Formula & Symmetry & System & Functional & Surface energy [J/m2] \\
\hline
rhombohedral RbW$_{2}$O$_{6}$ (rubidium tungsten oxide) & R3m, no. 160 & (10$\bar{1}$1) facet & r²SCAN & 0.67 \\